Within rev-vdW-DF2//r2SCAN+rVV10, the etch step (*Ge)(*Si)(*SiH)GeH + H2O(g) → (*Ge)(*SiH)GeH(OH) + *SiH (H2O breaking the Ge-Si back bond) on Si0.5Ge0.5(100)-(2×1), with one H on each dimer atom (at the Ge that starts bonded to H at 1.54, Si at 2.40, Si at 2.46 and Ge at 2.44 Å, whose 2.40 Å bond breaks, 1.22 nm² cell) (remark: r2SCAN+rVV10 missed its lab check on barriers; one random arrangement of the alloy) is found to have an activation barrier relative to the adsorbed reactants of 1.75 eV, a ΔE_TS vs. isolated reactants of 1.53 eV, a reverse activation barrier of 0.94 eV and an overall barrier height (largest energy of any state relative to any preceding state) of 1.75 eV.

Within r2SCAN+rVV10, the band of the Hf-Cl stretch of Cl bonded to two Hf (one mode per cell) at the reacting site after the step O-H* + HfCl4 → O-HfCl3* + HCl on OH-terminated monoclinic HfO2(001) (7.6 bridging OH nm⁻²) (1.1 nm² supercell) (remark: such values missed their lab check in r2SCAN+rVV10; the product may have lower forms; less sure, as it couples to atoms that were held) is found to have a harm. freq. of 322 cm-1 and a harmonic frequency of the deuterated isotopologue (D replacing H) of 326 cm-1.

Ag at the bcc Mo Σ19(116)[1-10] STGB (taking the place of molybdenum atoms, 1.63 solute atoms per square nanometre) was studied in r2SCAN, where its shortest Ag–Mo interatomic distance equals 2.74 Å, its Bader-analysis charge state of the silver solute (negative = electrons gained) equals -0.38 e and its extra boundary-normal displacement of the grains compared with the clean boundary (positive = expansion) equals 0.02 Å.

Within LDA, Zn-substituted wurtzite BeO (4.17% cation-site substitution) (no applied stress, one quasirandom Be46Zn2O48 supercell, single-domain homogeneous reversal by way of the h-BN-type structure) is found to have a ½ΔP on switching, c-axis component of 124.5 μC/cm2.

The reaction O-H* + TiCl4 → O-TiCl3* + HCl (first ligand exchange) on bixbyite Y2O3(111) ALD starting surface with 3.1 bridging hydroxyls (OH) per nm² (surface cell area 1.94 nm²) was studied in transition-state theory on ωB97M-V//r2SCAN+rVV10 (remark: r2SCAN+rVV10 missed its lab check on barriers; a lower path may exist; the products lie above the transition state), where its log10 of the rate constant in s⁻¹ from the adsorbed state at 100 °C equals 1.9, its log10 of the rate constant in s⁻¹ from the adsorbed state at 200 °C equals 4.2, its log10 of the rate constant in s⁻¹ from the adsorbed state at 300 °C equals 5.7 and its log10 of the rate constant in s⁻¹ from the adsorbed state at 400 °C equals 6.7.

Within PBEsol on r2SCAN geometries, Zn migration by the vacancy mechanism in RuTi (Pm-3m) (on Ti's site, paired with a vacancy of Ti) (remark: not checked against measurements; an upper bound; activation energies built on it missed their lab check) is found to have a migration barrier in all three dimensions of 2.69 eV and an energy of the highest solute–vacancy exchange transition state above the lowest-energy solute–vacancy pair of 2.07 eV.

the reaction of TaH(CH3O)4 with H2 to form TaH2(CH3O)3 and CH3OH in the gas phase was studied in transition-state theory with Eckart tunneling on ωB97M-V//ωB97X-D3(BJ) (remark: this method missed its lab check on rates), where its log10 of the high-pressure-limit rate constant (cm³ molecule⁻¹ s⁻¹) at 100 °C equals -29.7, its log10 of the high-pressure-limit rate constant (cm³ molecule⁻¹ s⁻¹) at 200 °C equals -26.0, its log10 of the high-pressure-limit rate constant (cm³ molecule⁻¹ s⁻¹) at 300 °C equals -23.6 and its log10 of the high-pressure-limit rate constant (cm³ molecule⁻¹ s⁻¹) at 400 °C equals -21.8.

Within B3LYP-D4/C-PCM, the second transition state in the aqueous oxidation of the Si-Si bond of SiF3-SiH2PH2 (a cluster model of phosphorus-doped silicon) by HO2⁻ (3 further explicit waters, etchant at 1 mol/L, multistep oxidation; at this point: 2 Si-O bonds form, Si-Si breaks, O-O breaks and H transfer) is found to have a r(Si–Si_leaving) of 2.445 Å and an imaginary frequency magnitude of 406 cm-1.

the reaction Ru(Cp)* → Ru* + (Cp)* on Ru(10-15) was studied in harmonic transition-state theory on RPBE//rev-vdW-DF2 (remark: an adsorbate's ring lies on the surface, and has nearly left its metal), where its log10(k_1/s⁻¹), forward step, T = 200 °C equals -0.2, its log10(k_1/s⁻¹), forward step, T = 300 °C equals 2.2 and its log10(k_1/s⁻¹), forward step, T = 400 °C equals 3.8.

Within collision-limit rate theory on PBE0-D3(BJ)//ωB97X-D3(BJ), the gas-phase protolysis Ni(tmeda)ClF + HF → Ni(tmeda)F2 + HCl (tmeda: tetramethylethylenediamine) (remark: the same calculation in ωB97M-V missed its lab check on rates; no saddle was found, and the real rate may be far lower) is found to have an upper limit to log₁₀ k at 100 °C (high-pressure limit, k in cm³ molecule⁻¹ s⁻¹) of -18.2, an upper limit to log₁₀ k at 200 °C (high-pressure limit, k in cm³ molecule⁻¹ s⁻¹) of -16.3, an upper limit to log₁₀ k at 300 °C (high-pressure limit, k in cm³ molecule⁻¹ s⁻¹) of -15.0 and an upper limit to log₁₀ k at 400 °C (high-pressure limit, k in cm³ molecule⁻¹ s⁻¹) of -14.1.

the dissociation of adsorbed SiN(CH3)2 into adsorbed N(CH3)2 and adsorbed Si on the Si/Ti-terminated (0001) surface of Ti5Si3 was studied in RPBE//rev-vdW-DF2 (remark: the program warned about an electronic state), where its reaction barrier measured from the adsorbed reactant equals 0.82 eV.

A substitutional As impurity at the Ga site in Ga3AlP4 (P-43m) (ordered phase of the alloy, optimal growth conditions for incorporation, chemical potentials of 0 eV (As) and -1.05 eV (Ga) relative to their elemental references) was studied in r2SCAN with HSE06 band edges (remark: not checked against measurements), where its E_f(q = +2, E_F = E_VBM) equals -0.10 eV, its E_f(q = +1, E_F = E_VBM) equals 0.62 eV, its E_f(q = 0, E_F = E_VBM) equals 1.82 eV, its E_f(q = -2, E_F = E_VBM) equals 6.43 eV and its formation energy (E_F = E_g/2) equals 1.77 eV.

Within rev-vdW-DF2, the reaction Al(CH3)2(Cp)* → Al(CH3)(Cp)* + CH3* on Al-terminated NiAl(100) is found to have a d(Al–C) at the transition state for the bond being cleaved of 3.47 Å, a transition-state imaginary-mode wavenumber with immobile slab atoms, sign dropped of 212 cm-1 and a ZPE difference between transition state and initial state of -0.04 eV.

An O atom (bonded to 3 In and 1 Ga; to 2 In and 1 Ga without the defect; 2.21 Å from the defect) at interstitial H (charge -1; as H on metal; nearest metals Ga at 1.8 Å, In at 1.9 Å, Ga at 2.5 Å, Ga at 2.9 Å and Ga at 3.1 Å) in amorphous In-Ga oxide (In:Ga = 2:1) was studied in HSE06 on r2SCAN geometries (remark: such values missed their lab check; a learned potential made the glass; usually not the lowest form at this charge), where its oxygen-17 quadrupolar coupling C_Q equals -2.31 MHz.

Within PBEsol on HSE06 geometries, a substitutional C impurity at the Si site next to an interstitial Li atom in alpha-quartz silica (P3_221) (charge 0, spin 1/2, about C1 symmetry, nucleus: C with 3 O at 1.32 to 1.40 Å, part of the defect and with the most spin) is found to have a carbon-13 contact hyperfine coupling of 421 MHz, a ¹³C anisotropic hyperfine parameter b (A∥ = a + 2b) of 65.9 MHz and a Voronoi spin population of the atom of 0.630 electrons.

Within RPBE, Zr segregant at the Ta-terminated Mo(110)/WC-type TaN(0001) coincidence interface (1.05 nm² of interface per solute atom, surface cell ratio 15:14, relative rotation 0.4°, residual TaN strain 1.4% / -0.7%) (remark: the same calculation in r2SCAN missed its lab check; an idealized interface, with no sites tried inside the TaN) is found to have a Rice-Wang change in work of separation per solute atom, solute on the Mo fracture surface (negative if embrittling) of -1.01 eV.

A Zn atom (bonded to 4 O; 3.44 Å from the defect) at an O vacancy holding one H (charge +1; as H on metal; the missing O was bonded to 4 Zn; nearest metals Zn at 1.7 Å, Zn at 1.9 Å, Zn at 2.1 Å, Zn at 2.4 Å and Zn at 3.4 Å) in amorphous gallium-zinc oxide (1:2 Ga:Zn) was studied in LAK on r2SCAN geometries (remark: such values missed their lab check; a learned potential made the glass), where its ⁶⁷Zn quadrupole coupling constant (C_Q) equals 32.6 MHz.

Within HSE06 on r2SCAN geometries, a Zn atom (bonded to 4 O; 3.31 Å from the defect) at an O vacancy (charge +2; the missing O was bonded to 4 Zn; nearest metals Zn at 1.7 Å, Zn at 2.4 Å, Zn at 2.7 Å, Zn at 2.9 Å and In at 3.1 Å) in amorphous In-Zn oxide (In:Zn = 1:5) (remark: such values missed their lab check; a learned potential made the glass; includes a lasting rearrangement of the glass) is found to have a ⁶⁷Zn quadrupole coupling constant (C_Q) of -24.3 MHz.

An O atom (bonded to 1 In and 2 Ga; 3.80 Å from the defect) at interstitial H (charge +1; as a hydroxyl; nearest metals Zn at 2.3 Å, Ga at 2.3 Å, Zn at 2.8 Å, Ga at 2.9 Å and Ga at 3.0 Å) in a-InGaZnO (In:Ga:Zn = 1:3:2) was studied in LAK on r2SCAN geometries (remark: such values missed their lab check; a learned potential made the glass; includes a lasting rearrangement of the glass), where its oxygen-17 quadrupolar coupling C_Q equals 4.85 MHz.

Within r2SCAN+rVV10, the etch step (*Si)2SiBr2 + HBr(g) → (*Si)SiBr3 + *SiH (HBr breaking the Si-Si back bond; once the site has reacted with 1 Br2) on (2×1) Si(100) with Br on every dimer atom, one each (surface unit cell of 1.18 nm²) (remark: this method missed its lab check on barriers; a higher saddle may lie on the way; a lower path may exist; includes the strain of a crowded layer; one ligand starts as a bridge to another atom; other bonds change too; the saddle covers only a later part of the step) is found to have an activation barrier relative to the adsorbed state of 2.46 eV, a ΔE_TS (relative to the separated reactants) of 2.25 eV and a highest overall barrier between any state and a later state on the energy profile of 2.46 eV.

Within HSE06 ΔSCF on r2SCAN geometries, an O atom (of a hydroxyl; neighbours Ga at 1.90 Å (which has 4 O), In at 2.24 Å (6 O), In at 2.57 Å (4 O); H at 0.989 Å; 0.99 Å from the defect) at interstitial H (charge -1; as a hydroxyl; nearest metals Ga at 2.4 Å, Ga at 2.8 Å, Zn at 2.8 Å, In at 2.9 Å and In at 3.1 Å) in a-InGaZnO (In:Ga:Zn = 2:3:1) (remark: a learned potential made the glass; it may ionize in a larger cell; metals trap two of the electrons, and in HSE06 such forms are almost never as stable as charge +1; includes a lasting rearrangement of the glass; without the cell's charged background, about 0.2 eV higher per unit of positive charge) is found to have a core-electron binding energy shift ΔCEBE of O 1s from the O mean in the defect-free film of 1.57 eV.

the reaction of GeH2Cl2 with H2 to form GeH3Cl and HCl in the gas phase was studied in transition-state theory with Eckart tunneling on CCSD(T)//ωB97X-D3(BJ) (remark: the same calculation in ωB97M-V missed its lab check on rates; its basis overbinds saddles with such heavy atoms, so the barrier is probably too low), where its log10 of the high-pressure-limit rate constant (cm³ molecule⁻¹ s⁻¹) at 100 °C equals -41.8, its log10 of the high-pressure-limit rate constant (cm³ molecule⁻¹ s⁻¹) at 200 °C equals -35.5, its log10 of the high-pressure-limit rate constant (cm³ molecule⁻¹ s⁻¹) at 300 °C equals -31.3 and its log10 of the high-pressure-limit rate constant (cm³ molecule⁻¹ s⁻¹) at 400 °C equals -28.4.

Within rev-vdW-DF2, CH2CCH2 adsorbed on Si-terminated NiSi2(111) precovered with 15.6 Ni per nm² (1.15 nm² cell) is found to have a smallest bond length between C of the adsorbate and Ni of the surface of 1.95 Å, a largest C-H bond length inside the adsorbate of 1.10 Å and a r(C–C) within the adsorbate of 1.44 Å.

the reaction NiCp(NO)(g) + 12/5 SiH2Cl2(g) → NiSi(s) + 4/5 CpH(g) + 7/5 SiCl2(g) + CO(g) + 2 HCl(g) + NH3(g) was studied in r2SCAN+rVV10//rev-vdW-DF2 (remark: this method missed its lab check, putting depositions too far uphill), where its reaction energy (electronic) equals 1.05 eV, its Gibbs free energy change at 200 °C for gaseous reactants and products each at 1 bar equals -0.87 eV, its Gibbs free energy change at 300 °C for gaseous reactants and products each at 1 bar equals -1.28 eV and its Gibbs free energy change at 400 °C for gaseous reactants and products each at 1 bar equals -1.69 eV.